DFT results

GaGeOx glass (Ga:Ge = 70:30) by r2SCAN+rVV10 (remark: a learned potential made the glass; this method failed its lab check; its conductivities tend to be low) → κAF at 300 K 0.785 W/m·K, 300 K thermal diffusivity 0.321 mm²/s
amorphous Al52Ti26Zr13Bi9 oxide by r2SCAN+rVV10 (remark: a learned potential made the glass; this method failed its lab check; its conductivities tend to be low) → κAF at 300 K 1.10 W/m·K, 300 K thermal diffusivity 0.443 mm²/s
Sb–Te–S glass (59 at.% Sb, 12 at.% Te and 29 at.% S) by r2SCAN+rVV10 (remark: a learned potential made the glass; this method failed its lab check; its conductivities tend to be low) → κAF at 300 K 0.161 W/m·K, 300 K thermal diffusivity 0.125 mm²/s
As–Sb–Te glass (22 at.% As, 39 at.% Sb and 39 at.% Te) by r2SCAN+rVV10 (remark: a learned potential made the glass; this method failed its lab check; its conductivities tend to be low) → κAF at 300 K 0.158 W/m·K, 300 K thermal diffusivity 0.128 mm²/s